DFT results

compound	space group	system	method	remark	result
AlB$_{3}$P$_{4}$	Imm2, orthorhombic	-	PBE+D3(BJ)	-	density of electronic states g(E) within roughly 0.2 eV on either side of the Fermi level 0.053 states/eV per atom
SbGaNP	Pm, monoclinic	-	PBE+D3(BJ)	-	density of electronic states g(E) within roughly 0.2 eV on either side of the Fermi level 0.110 states/eV per atom
antiperovskite SnCo$_{3}$C	Pm-3m, cubic	+2.4% biaxial strain in (001), no Poisson relaxation	GGA-PBE	-	density of electronic states g(E) within roughly 0.2 eV on either side of the Fermi level 0.762 states/eV per atom; spin polarisation near the Fermi level -29.00 %; largest on-site spin moment 0.737 μB; strain energy per atom 17.91 meV per atom; average in-plane stress (tensile positive) 10.08 GPa
Pb$_{2}$Si$_{3}$C$_{3}$Sn$_{2}$	R3m, rhombohedral	at 12 gigapascals	r²SCAN	-	density of electronic states g(E) within roughly 0.2 eV on either side of the Fermi level 0.258 states/eV per atom
VSn2S6	-	sheet	LDA	-	density of electronic states g(E) within roughly 0.2 eV on either side of the Fermi level 0.467 states/eV per atom; spin polarisation near the Fermi level 61.00 %; largest on-site spin moment 0.708 μB
Ti$_{2}$PN	P4/mmm, tetragonal	-	SCAN	-	density of electronic states g(E) within roughly 0.2 eV on either side of the Fermi level 0.558 states/eV per atom; mean Fermi speed 5.455 10⁵ m/s
AlInTi$_{4}$C$_{2}$	P-6m2, hexagonal	+3% biaxial strain parallel to (0001)	GGA-PBE	-	density of electronic states g(E) within roughly 0.2 eV on either side of the Fermi level 0.335 states/eV per atom; strain energy per atom 25.43 meV per atom; average in-plane stress (tensile positive) 8.883 GPa
MoMnGe$_{2}$	P2$_{1}$, monoclinic	-	GGA-PBE	-	density of electronic states g(E) within roughly 0.2 eV on either side of the Fermi level 0.590 states/eV per atom; spin polarisation near the Fermi level 1.20 %; largest on-site spin moment 2.511 μB
ZnHgMg$_{2}$O$_{4}$	P4/mmm, tetragonal	+1% biaxial strain parallel to (100)	GGA-PBEsol	-	density of electronic states g(E) within roughly 0.2 eV on either side of the Fermi level 0.098 states/eV per atom; strain energy per atom 0.601 meV per atom; average in-plane stress (tensile positive) 1.256 GPa
TiSSe	P-6m2, hexagonal	in the MoSSe lattice	SCAN	-	density of electronic states g(E) within roughly 0.2 eV on either side of the Fermi level 0.278 states/eV per atom
Ni4AgZn5	P4/mmm	-	r²SCAN	-	density of electronic states g(E) within roughly 0.2 eV on either side of the Fermi level 0.326 states/eV per atom
InScBaSi$_{2}$	Cmmm, orthorhombic	-2.4% biaxial strain parallel to (001)	LDA	-	density of electronic states g(E) within roughly 0.2 eV on either side of the Fermi level 0.580 states/eV per atom
NiSb2	Pnnm	-	revPBE	-	density of electronic states g(E) within roughly 0.2 eV on either side of the Fermi level 0.453 states/eV per atom
Cu$_{4}$Zr$_{3}$Ge$_{2}$	P-62m, hexagonal	uniaxial ε_[1-100] = +2%, ε$_{⊥}$ = 0	GGA-PBE	-	density of electronic states g(E) within roughly 0.2 eV on either side of the Fermi level 0.383 states/eV per atom
B2 ScAg	Pm-3m	-	vdW-DF-C09	-	density of electronic states g(E) within roughly 0.2 eV on either side of the Fermi level 0.807 states/eV per atom; mean Fermi speed 4.536 10⁵ m/s
NbHfN$_{2}$	Pmmn, orthorhombic	-	GGA-PBEsol	-	density of electronic states g(E) within roughly 0.2 eV on either side of the Fermi level 0.301 states/eV per atom
Co$_{3}$Ru$_{4}$	R3, rhombohedral	at 10 gigapascals	r²SCAN	-	density of electronic states g(E) within roughly 0.2 eV on either side of the Fermi level 1.239 states/eV per atom
BiScNa$_{2}$Sb	P4/nmm, tetragonal	-	GGA-PBEsol	-	density of electronic states g(E) within roughly 0.2 eV on either side of the Fermi level 0.812 states/eV per atom
Re$_{2}$S$_{3}$Se	P3m1, trigonal	-	r2SCAN+rVV10	-	density of electronic states g(E) within roughly 0.2 eV on either side of the Fermi level 0.756 states/eV per atom
Na$_{6}$CS	P-6m2, hexagonal	-	AM05	-	density of electronic states g(E) within roughly 0.2 eV on either side of the Fermi level 0.223 states/eV per atom
SnHgLu	F-43m, cubic	in the LuAuSn lattice	GGA-PBEsol	-	density of electronic states g(E) within roughly 0.2 eV on either side of the Fermi level 0.560 states/eV per atom; mean Fermi speed 6.347 10⁵ m/s; unscreened plasma energy averaged over polarisation directions 5.266 eV; ρ$_{0λ}$ averaged over transport directions 12.03 10⁻¹⁶ Ω m²
CrNbSi	P-62m, hexagonal	in the NbCrGe lattice	r2SCAN+rVV10	-	density of electronic states g(E) within roughly 0.2 eV on either side of the Fermi level 0.523 states/eV per atom
Al$_{2}$Cu$_{3}$Ru$_{3}$	R-3m, rhombohedral	in the Ag$_{3}$Cu$_{3}$Al$_{2}$ lattice	r²SCAN	-	density of electronic states g(E) within roughly 0.2 eV on either side of the Fermi level 0.795 states/eV per atom
InAuCs$_{2}$I$_{6}$	P4/mmm, tetragonal	-	LDA (VWN)	-	density of electronic states g(E) within roughly 0.2 eV on either side of the Fermi level 0.122 states/eV per atom
SnSeTe	-	sheet	rSCAN	-	density of electronic states g(E) within roughly 0.2 eV on either side of the Fermi level 0.268 states/eV per atom
Ga$_{4}$Sb$_{3}$Bi	P-43m, cubic	-	GGA-PBE	-	density of electronic states g(E) within roughly 0.2 eV on either side of the Fermi level 0.024 states/eV per atom
HgAg$_{3}$	Pm-3m, cubic	-	revPBE	-	density of electronic states g(E) within roughly 0.2 eV on either side of the Fermi level 0.263 states/eV per atom; mean Fermi speed 13.36 10⁵ m/s; VRH shear modulus G 26.91 GPa; E$_{Hill}$ 73.28 GPa; elastic stiffness constant C$_{11}$ 105.2 GPa; elastic stiffness constant C$_{12}$ 79.98 GPa
In$_{3}$Ag$_{7}$	P3m1, trigonal	+1.6% uniaxial strain parallel to [0001]	PBE+D3(BJ)	-	density of electronic states g(E) within roughly 0.2 eV on either side of the Fermi level 0.341 states/eV per atom
InCaAs	P6$_{3}$/mmc, hexagonal	-	r²SCAN	doubtful	density of electronic states g(E) within roughly 0.2 eV on either side of the Fermi level 0.471 states/eV per atom
hexagonal WC	P-6m2	-	revPBE	-	density of electronic states g(E) within roughly 0.2 eV on either side of the Fermi level 0.143 states/eV per atom
In$_{2}$AsSb	C222, orthorhombic	-	GGA-PBEsol	-	density of electronic states g(E) within roughly 0.2 eV on either side of the Fermi level 0.399 states/eV per atom
TiSTe	-	sheet	GGA-PBE	doubtful	density of electronic states g(E) within roughly 0.2 eV on either side of the Fermi level 0.359 states/eV per atom